Simulation summary

AgNi3AuSn [R3m] by PBEsol => ΔHf 0.06 eV atom⁻¹
SrZnGeS4 [I-4] by HSE06 => ΔHf -1.11 eV atom⁻¹
GaAsS4 [I-4] by TM => ΔHf -0.34 eV atom⁻¹
KLaO2 [P63/mmc] by SevenNet-0 (machine-learned potential) => ΔHf -2.70 eV atom⁻¹
TiAgInSn [Pmmm] by r²SCAN+SOC => ΔHf -0.11 eV atom⁻¹
Ta4TiC2N3 [P3m1] by LDA => ΔHf -1.08 eV atom⁻¹
Na2LiAu3C6 [R32] by PBEsol => ΔHf 0.34 eV atom⁻¹
stannite Cu2ZnGeSe4 by r²SCAN+rVV10 => ΔHf -0.42 eV atom⁻¹